DFT results

- monoclinic ZrO2 in P21/c, Hf on Zr's site next to N on O's site, charge +2, spin 1/2, on the O site with 3 Zr at a mean 2.09 Å, about C1 symmetry, nucleus: Zr with 7 O at 2.03 to 2.29 Å, 3.12 Å from the atom with the most spin: HSE06 (remark: the isotropic part lacks core polarization) ⁹¹Zr anisotropic hyperfine coupling constant b (A∥ = a + 2b) -2.94 MHz
- ordered Hf$_{0.5}$Zr$_{0.5}$O$_2$ in Pc, W$_{Hf}$-N$_{O}$ associate, polar orthorhombic phase, Hf and Zr in alternate (001) planes, charge 0, spin 1/2, on the O site with 2 Hf and 1 Zr at a mean 2.11 Å, about C1 symmetry, nucleus: Zr with 7 O at 2.04 to 2.28 Å, 3.4 Å from the atom with the most spin: PBEsol on HSE06 geometries (remark: hardly checked against measurements for such a metal; the isotropic part lacks core polarization) ⁹¹Zr anisotropic hyperfine coupling constant b (A∥ = a + 2b) -0.94 MHz